Simulation summary

Crystal & Space group & Case & Functional & Result \\
\hline
monoclinic Hf3CrN4 & C2/m, monoclinic & on the lattice of Ti3CrN4 & PBEsol & average distance from each atom to its closest neighbor 2.038 Å; Hf-site bond length averaged over the 6 nearest neighbours 2.103 Å \\
In3Al2GaSe6 & - & free-standing 2D crystal & PBEsol & average distance from each atom to its closest neighbor 2.543 Å; thickness between the outermost atoms 5.122 Å; lattice parameter a 6.679 Å; Se-site bond length averaged over the 3 nearest neighbours 2.552 Å \\